DFT results

Br₂Cl₄PdSe₂ (P1̄) by r2SCAN+rVV10 (remark: doubtful: it includes the strain energy of another functional's geometry) => formation energy -0.50 eV atom⁻¹
Br₂ClCs₂I₃Pb (Fmm2) by DFT-PBEsol => formation energy -1.17 eV atom⁻¹
GaGeInTe₃ (I4mm) by DFT-r2SCAN => formation energy -0.19 eV atom⁻¹
NiPt₅Ti (P4/mmm) by DFT-PBEsol => formation energy -0.30 eV atom⁻¹